Computed values

Formula & Symmetry & Functional & net magnetic moment μ [Bohr magnetons per atom] \\
\hline
Ir$_{2}$LiSb & #225 & r2SCAN meta-GGA & 0.00 \\
TaCeO$_{4}$ & #36 & DFT (PBE) & 0.17 \\
FeMnO$_{4}$ & #149 & r2SCAN meta-GGA & 0.17 \\
FeCaCsTe$_{3}$ & #63 & r2SCAN meta-GGA & 0.00 \\
Cs2Cu2Cl5 & P4/mmm & r²SCAN+rVV10 & 0.00 \\
ZnCuS$_{4}$ & #14 & r²SCAN+rVV10 & 0.00 \\
LiHS & #198 & r2SCAN meta-GGA & 0.00 \\
CaTlI$_{3}$ & #62 & r²SCAN+rVV10 & 0.00 \\
Be$_{3}$Li$_{2}$KP$_{3}$ & #162 & r²SCAN+rVV10 & 0.00 \\
LiMnScS3 & P6322 & r²SCAN+rVV10 & 0.00 \\
La2MnVO6 & P21/c & HSE06 hybrid DFT & 0.00 \\
Cs2MgCdH6 & P-3m1 & PBE0 & 0.00 \\
CaSr$_{2}$ & #164 & DFT (PBEsol) & 0.00 \\
NiCsF$_{4}$ & #88 & r²SCAN+U & 0.50 \\
tetragonal CuMnAs & #129 & r2SCAN meta-GGA & 0.00 \\
LiCa10In & I4/mmm & r2SCAN meta-GGA & 0.00 \\